compound & system & theory & remark & average Se nearest-neighbor distance [Å] & off-site displacement of the selenium atom [Å] & mean nearest-neighbour distance at the substitution site in the pristine host [Å] \\
\hline
InSb (F-43m) with Se on 1.56% of the Sb sites (2.3×10²⁰ cm⁻³) & periodic array of neutral dopants, at the undoped r2SCAN+rVV10 lattice, site symmetry -43m & r²SCAN & not checked against measurements & 2.791 & 0.00 & 2.824 \\